Calculated properties

Ag2F3 (C2/c, monoclinic) | r2SCAN | shear modulus 12.1 GPa | Young's modulus 33.8 GPa | Poisson ratio 0.39 | density 6.20 g/cm³ | hydrostatic bulk modulus 40.7 GPa | universal anisotropy index 2.4
Ti8Ir7Al15 (Imm2, orthorhombic) | r2SCAN | shear modulus 100 GPa | Young's modulus 252 GPa | Poisson ratio 0.26 | density 7.85 g/cm³ | hydrostatic bulk modulus 175 GPa | universal anisotropy index 0.09
Cu2SnP2 (P-3m1, trigonal) | r2SCAN | shear modulus 36.0 GPa | Young's modulus 95.4 GPa | Poisson ratio 0.33 | density 6.09 g/cm³ | hydrostatic bulk modulus 91.3 GPa | universal anisotropy index 1.6
Cu2Ga2Te3S (C2, monoclinic) | r²SCAN+rVV10 | shear modulus 30.3 GPa | Young's modulus 78.6 GPa | Poisson ratio 0.29 | density 5.76 g/cm³ | hydrostatic bulk modulus 63.7 GPa | universal anisotropy index 0.73